clean Cu(100), reaction HfCl4 → HfCl3* + Cl*, lateral cell area: 1.01 nm² by r2SCAN+rVV10 => Bader charge of the reacting Cu atom at the transition state -0.01 e, Bader charge of the reacting Hf atom at the transition state 2.12 e, Bader charge of the reacting Cl atom at the transition state -0.59 e